DFT results

monoclinic Rb$_2$AgPO$_4$ (P2$_1$/m); PET-MAD-S 1.6 (machine-learned potential); volume 17 A^3/atom